Simulation summary

r²SCAN predicts that Mn1 Na2 O2 [P-1, triclinic] has a crystal density of 3.23 g/cm³, an energy relative to the most stable decomposition products of 78 meV atom⁻¹ and an energy of cohesion of 3.84 eV per atom. r2SCAN+U predicts that Co4 Fe5 Ge3 O16 [Pm, monoclinic] has a crystal density of 5.56 g/cm³ and an energy relative to the most stable decomposition products of 8 meV atom⁻¹. r²SCAN predicts that Hf1 Ni1 Sn1 [P6₃mc, hexagonal] (no spin) has a crystal density of 10.88 g/cm³, an energy of cohesion of 5.32 eV per atom and a DOS(EF) of 0.16 per eV per atom. Experimentally, Hf1 Ni1 Sn1 (AgAsMg type, F-43m) has a density of 10.5 g/cm³ (powder, X-ray density). r²SCAN predicts that Cr1 Mo1 O6 Sb2 [R3, rhombohedral] has a crystal density of 5.10 g/cm³, an energy relative to the most stable decomposition products of 101 meV atom⁻¹ and an energy of cohesion of 4.85 eV per atom. r²SCAN gives Cr1 Os3 Ta2 V2 [Pm, monoclinic] (no spin) a crystal density of 15.39 g/cm³, an energy of cohesion of 6.86 eV per atom and a DOS(EF) of 0.78 per eV per atom. r2SCAN+rVV10 predicts that Ba4Ac2GeTe5 [P-3m1] has a crystal density of 5.84 g/cm³, an energy relative to the most stable decomposition products of 15 meV atom⁻¹ and an energy of cohesion of 4.64 eV per atom. PBE gives Ba3 Gd2 O9 Sc2 [R3, rhombohedral] a crystal density of 6.10 g/cm³ and an energy of cohesion of 6.22 eV per atom. PBE predicts that Ge2 Pd1 Pt1 Th1 [P4/nmm, tetragonal] has a crystal density of 11.66 g/cm³, an energy relative to the most stable decomposition products of -26 meV atom⁻¹, an energy of cohesion of 5.49 eV per atom and a DOS(EF) of 0.42 per eV per atom. PBE gives Ge6 Ir7 Sc4 [Im-3m, cubic] a crystal density of 11.82 g/cm³, an energy of cohesion of 6.15 eV per atom and a DOS(EF) of 0.42 per eV per atom. PBE gives Mg2IrSn2 [Pn-3m] a crystal density of 6.63 g/cm³, an energy relative to the most stable decomposition products of 172 meV atom⁻¹, an energy of cohesion of 3.46 eV per atom and a DOS(EF) of 0.79 per eV per atom. r²SCAN gives matlockite-type SmOCl a crystal density of 6.24 g/cm³ and an energy relative to the most stable decomposition products of -173 meV atom⁻¹. r2SCAN+rVV10 gives Cs1 I3 Pb1 [P6₃/mmc, hexagonal] a crystal density of 5.10 g/cm³, an energy relative to the most stable decomposition products of 39 meV atom⁻¹ and an energy of cohesion of 2.80 eV per atom.